{"compound": "Zr2SnGeO8", "space_group": "Cmm2", "method": "LDA", "conduction-band effective mass [mₑ]": 0.68}
{"compound": "GaInSc2O6", "space_group": "R3, #146", "system": "uniaxial ε_[0001] = -3%, ε_⊥ = 0", "method": "PBE", "conduction-band effective mass [mₑ]": 0.40}